## FeLuC$_2$ (#129)
DFT-PBEsol results
bulk modulus: 207 GPa

## MnBa$_2$Se$_4$ (#69), -3% uniaxial strain along [100]
DFT-HSE06 results
remark: not the ground state
calculated band gap: 0.00 eV

## InAlZnS$_2$Te$_2$ (#5)
PBEsol+D3(BJ) results
calculated smallest direct gap: 1.023 eV

## Cr2TiW2N5 (P3m1), P3m1 order with 5% unlike pairs
PET-OMat-S (machine-learned potential) results
shear modulus (Hill average): 112.9 GPa
Young's modulus (Hill average): 290.8 GPa
elastic constant C11: 475.2 GPa
elastic constant C12: 116.6 GPa
elastic constant C13: 74.12 GPa
elastic constant C33: 582.9 GPa

## NiLa$_4$O$_8$ (#65), -1% uniaxial strain along [001]
HSEsol results
calculated smallest direct gap: 2.077 eV

## Sn$_3$CuCo (#186)
MACE-MPA-0 (machine-learned potential) results
formation energy: -0.03 eV per atom

## Pt$_3$Mo (#166)
DFT-r2SCAN results
elastic Debye temperature: 286.0 K

## PbCo$_4$Mn$_3$ (#123), on the lattice of Mn3Co4Ge
DFT-PBEsol results
density of states within about 0.2 eV of the Fermi level: 0.650 states/eV per atom
spin polarisation near the Fermi level: 89.51 %
largest spin moment on one atom: 2.924 μB

## RuNiF$_6$ (#149), -3% uniaxial strain along [1-100]
OFR2 results
magnetic moment: 0.50 μB per atom

## TiAg5 (P4/mmm)
MACE-MPA-0 (machine-learned potential) results
volume: 17.8 Å³ per atom

## Mo$_4$Ta$_3$ (#107)
rSCAN results
remark: doubtful: it includes the strain energy of another functional's geometry
energy relative to the I4/mmm structure: 49.96 meV/atom

## Ni$_3$Co$_3$FeMn (#99)
DFT-PBEsol results
lattice constant a: 3.485 Å
lattice constant c: 6.957 Å
density: 9.112 g/cm³
mean distance to the nearest neighbour: 2.447 Å